Simulation summary

Formula & Space group & System & Method & Remark & Result & measured \\
\hline
SnSi₂Ge₃ & Cc & - & revPBE & doubtful & effective mass of electrons 0.02 m_0 & - \\
ordered GeS₀.₂₅Se₀.₇₅ & Pmm2 & at 3 GPa & rev-vdW-DF2 & - & lattice constant a 3.922 angstrom; cell length b 3.943 angstrom; lattice parameter c 10.81 angstrom; D_calc 5.555 g/cm3; mean distance to the closest neighbouring atom 2.489 angstrom; minimum distance from Ge to its nearest neighbors 2.375 angstrom & - \\
chromium niobium molybdenum carbide CrNbMo₂C₂ & P3m1 & on the lattice of TaNbMo2C2 & GGA-PBEsol & - & ρ0λ along c 15.64 10⁻¹⁶ Ω m² & - \\
Bi3P4 & - & sheet, on the lattice of Bi3Se4 & GGA-PBE & - & electronic density of states near the Fermi level (within about 0.2 eV) 0.786 states/eV per atom & - \\
yttrium scandium indium nitride YScIn₂N₄ & Pmmm & +2% uniaxial strain along [001] & GGA-PBEsol & - & lowest zone-center optical phonon frequency (negative if imaginary) 104.6 cm^-1 & - \\
lutetium manganese phosphide Lu₂Mn₁₂P₇ & Pm & - & GGA-PBE & - & lattice constant a 9.222 angstrom; cell length b 3.575 angstrom; lattice parameter c 9.228 angstrom; conventional-cell β 119.6 ° & - \\
lanthanum zirconium oxide La₄Zr₃O₁₂ & R3̄ & +1.6% biaxial strain in the (10-10) plane & GGA-PBE & doubtful & mh* (harmonic average over directions) 1.231 m_0 & - \\
sodium tetrahydroaluminate (NaAlH₄) & P4₂/nmc & - & AM05 & - & ΔHf -0.02 eV/atom & NaAlH4 (I41/a): formation enthalpy -115.5 kJ/mol, or -0.1995 eV/atom (298 K) \\
LaTiO₂Se & P4/mmm & on the lattice of LaTiO2S & r2SCAN meta-GGA & - & electronic density of states near the Fermi level (within about 0.2 eV) 0.353 states/eV per atom & - \\
TaNbCN & P4/mmm & - & PET-MAD-S 1.6 (machine-learned potential) & - & compression modulus 248 GPa & - \\
PbSi₃C₂Ge₂ & Cmm2 & - & r2SCAN meta-GGA & - & volume 16.8 A^3/atom & - \\
InGa2Sb3 & Imm2 & - & PBEsol+D3(BJ) & - & ΔHf -0.04 eV/atom & - \\
Sn3Ge3Si2 & P3m1 & - & GGA-PBE & - & ΔHf 0.14 eV/atom & - \\
barium zirconium hafnium oxide Ba₃ZrHf₂O₉ & Cmmm & - & HSE06 hybrid DFT & - & theoretical energy band gap 4.86 eV & - \\
Heusler MgNi₂In & - & +0.75% biaxial strain in the (001) plane & r2SCAN meta-GGA & - & theoretical energy band gap 0.00 eV & - \\
BaSrNBr & R3m & - & DFT-LDA & - & theoretical Eg (direct) 1.465 eV & - \\